First-principles data

Calculations on Al at the Σ9 (114)[1-10] symmetric tilt grain boundary in bcc Mo (substituting for Mo, 4.75 solute atoms per nm²) with r2SCAN + Landauer transport (remark: this method missed its lab check on pure metals' clean boundaries; may not be converged) yield an excess specific resistance relative to the clean boundary of 0.201 fΩ m², an area-specific resistance of 1.09 fΩ m², a R̄ of 57.3 % and a Landauer conductance per unit area of 0.5251 ×10¹⁵ S/m².